Simulation summary

At the PBEsol level, tetragonal Co₄Cu₃ in I4/mmm (using the Co₄Pd₃ cell parameters) shows a mean nearest-neighbor separation of 2.505 angstrom and a Cu-site bond length averaged over the 12 nearest neighbours of 2.639 angstrom.

At the r2SCAN level, monoclinic ordered Hf₀.₅Zr₀.₅V₂MoC₃ in Pm (using the HfZrTa₄Mo₂C₆ cell parameters) shows a mean nearest-neighbor separation of 2.151 angstrom and a V-site bond length averaged over the 3 nearest neighbours of 2.077 angstrom.

At the r2SCAN level, Zr2Pt3 in Immm (on the lattice of Nb2Pt3) shows a mean nearest-neighbor separation of 2.774 angstrom and a Zr-site bond length averaged over the 12 nearest neighbours of 2.841 angstrom.

According to PBEsol, orthorhombic FeNi in Pmma (using the FePd cell parameters) has a mean nearest-neighbor separation of 2.607 angstrom and a Ni-site bond length averaged over the 12 nearest neighbours of 2.650 angstrom.

At the r2SCAN level, rhombohedral GaAl₄N₂P₃ in R3m (+1.6% (10-10) biaxial strain, out-of-plane dimension fixed) shows a mean nearest-neighbor separation of 2.116 angstrom, a shortest N nearest-neighbour distance of 1.881 angstrom and a first-shell N bond distance (max.) of 2.172 angstrom.

At the HSE06 level, tetragonal Rb₂TaSBr₅ in I4mm (using the Cs₂TaSBr₅ cell parameters) shows a mean nearest-neighbor separation of 2.786 angstrom and a Rb-site bond length averaged over the 12 nearest neighbours of 3.889 angstrom.

According to HSE06+D3, stibnite antimony sulfide (+2.25% shear, axes [001] and [010]) has a mean nearest-neighbor separation of 2.485 angstrom, a shortest Sb nearest-neighbour distance of 2.447 angstrom and a first-shell Sb bond distance (max.) of 2.836 angstrom.

According to r2SCAN, rosiaite (lead metaantimonate) (-4.5% (0001) biaxial strain, out-of-plane dimension fixed) has a mean nearest-neighbor separation of 2.014 angstrom, a shortest Sb nearest-neighbour distance of 1.958 angstrom and a first-shell Sb bond distance (max.) of 1.958 angstrom.

According to r2SCAN, tetragonal Sr₂FeTaO₆ in P4/mmm (+3% (001) biaxial strain, out-of-plane dimension fixed) has a mean nearest-neighbor separation of 2.145 angstrom, a shortest O nearest-neighbour distance of 1.953 angstrom and a first-shell O bond distance (max.) of 2.097 angstrom.

At the r2SCAN+D3(BJ) level, 1T''-vanadium ditelluride (+1.8% shear, axes [100] and [010]) shows a mean nearest-neighbor separation of 2.614 angstrom, a shortest V nearest-neighbour distance of 2.540 angstrom and a first-shell V bond distance (max.) of 2.785 angstrom.

At the r2SCAN level, monoclinic ordered Cu₂Si₀.₅Ge₀.₅Te₃ in Cm (-2.4% (100) biaxial strain, out-of-plane dimension fixed) shows a mean nearest-neighbor separation of 2.511 angstrom, a shortest Ge nearest-neighbour distance of 2.566 angstrom and a first-shell Ge bond distance (max.) of 2.713 angstrom.

According to PBEsol, monoclinic ferric arsenate in C2 (using the FePO₄ cell parameters) has a mean nearest-neighbor separation of 1.733 angstrom and an As-site bond length averaged over the 4 nearest neighbours of 1.709 angstrom.

According to r2SCAN, tetragonal CdTiN₂ in I4₁/amd (using the CdHfN₂ cell parameters) has a mean nearest-neighbor separation of 2.140 angstrom and a Ti-site bond length averaged over the 6 nearest neighbours of 2.226 angstrom.

According to r2SCAN, Ag in Fm-3m (+1.5% biaxial strain in the (110) plane, other dimensions held) has a mean nearest-neighbor separation of 2.902 angstrom, a shortest Ag nearest-neighbour distance of 2.902 angstrom and a first-shell Ag bond distance (max.) of 2.946 angstrom.

At the r2SCAN level, monoclinic Mg₂B₃ in C2/m (using the Mg₂C₃ cell parameters) (remark: doubtful: a control may not isolate what it is meant to, or may not be quite as described) shows a mean nearest-neighbor separation of 1.934 angstrom and a mean radius of the first coordination shell around the boron site of 1.683 angstrom.

At the HSE06+D3 level, monoclinic ordered BiSbS₀.₅Te₂.₅ in P2/m (+1.5% (001) biaxial strain, out-of-plane dimension fixed) shows a mean nearest-neighbor separation of 3.010 angstrom, a shortest Bi nearest-neighbour distance of 3.042 angstrom and a first-shell Bi bond distance (max.) of 3.187 angstrom.

At the HSE06 level, NaClF in I4/mmm (+1.6% biaxial strain in the (110) plane, other dimensions held) shows a mean nearest-neighbor separation of 2.194 angstrom, a shortest Na nearest-neighbour distance of 2.297 angstrom and a first-shell Na bond distance (max.) of 2.422 angstrom.

At the PBEsol level, rhombohedral GdKSe₂ in R-3m (using the GdTlSe₂ cell parameters) shows a mean nearest-neighbor separation of 2.969 angstrom and a K-site bond length averaged over the 6 nearest neighbours of 3.260 angstrom.

According to r2SCAN, In2Au4BiSb in Amm2 (+1.6% uniaxial strain along [010], other dimensions held) has a mean nearest-neighbor separation of 2.836 angstrom, a shortest In nearest-neighbour distance of 2.845 angstrom and a first-shell In bond distance (max.) of 3.246 angstrom.

According to r2SCAN, monoclinic ordered SrMg₀.₅Cd₁.₅ in Cm (using the Sr₂MgAl₃ cell parameters) has a mean nearest-neighbor separation of 3.010 angstrom and a Cd-site bond length averaged over the 4 nearest neighbours of 2.884 angstrom.

According to r2SCAN, trigonal ScPbIO₆ in P312 (remark: doubtful: two programs disagree under PBEsol) has a mean nearest-neighbor separation of 1.986 angstrom.

According to PBEsol, tetragonal Ru₈Ag in I4/mmm (using the Ni₈Ag cell parameters) has a mean nearest-neighbor separation of 2.459 angstrom and a Ru-site bond length averaged over the 12 nearest neighbours of 2.499 angstrom.

According to PBEsol, tetragonal Co₂NiSn in P4/mmm (using the Pd₂NiSn cell parameters) has a mean nearest-neighbor separation of 2.747 angstrom and a Co-site bond length averaged over the 12 nearest neighbours of 2.749 angstrom.

At the HSE06 level, InGaAl8As4P6 in Pm (+1.5% biaxial strain in the (001) plane, other dimensions held) shows a mean nearest-neighbor separation of 2.414 angstrom, a shortest Al nearest-neighbour distance of 2.363 angstrom and a first-shell Al bond distance (max.) of 2.480 angstrom.